crystal & case & method & remark & transition level below conduction band (+1/-1) [eV] \\
\hline
chlorine incorporated in place of oxygen in a low-density amorphous InGaZnO$_4$ network (mass density 4.75 g/cm³) & mean across sites & HISS & a learned potential made the glass; not checked against measurements; some of its traps are shallow in r2SCAN, and may ionise in a larger cell & 0.17 \\